Computed values

[HSE06+D3(BJ)//r2SCAN+rVV10] 4-atom Cu cluster on Si(100)-(2×1):H with one H on each dimer atom, lowest-energy structure found, unreacted with the surface (remark: the same calculation in r2SCAN+rVV10 missed its lab check; rests on an intact structure that is metastable against reacting with the surface; the flat form isn't level): average energy per atom needed to remove all atoms of the cluster from the surface to vacuum as free atoms = 2.31 eV, energy to split into supported clusters of 2 and 2 atoms = 0.80 eV
[rev-vdW-DF2] Pt_4 cluster adsorbed on a freestanding MoS2 monolayer with a top-side S vacancy concentration of 1/16, lowest-energy structure found, unreacted with the surface (remark: the same calculation in r2SCAN+rVV10 missed its lab check; the program warned about an electronic state): average energy per atom needed to remove all atoms of the cluster from the surface to vacuum as free atoms = 4.57 eV